{"compound": "Ga DB (As_2O back-bonded) near Al2O3/GaAs(001) with Ga termination", "system": "0.8 Å into the GaAs from interface 1, the upper cation-terminated (001) face of GaAs against Al2O3, total charge 0, reaction: among the atoms of Ga-H + H′2, a step that breaks Al-H and H-H and forms Ga-H and H-H", "method": "r2SCAN+rVV10", "remark": "one path at one site in one model; not checked against measurements", "final-state energy relative to the isolated neutral passivated site and gas-phase H2 [eV]": 0.56}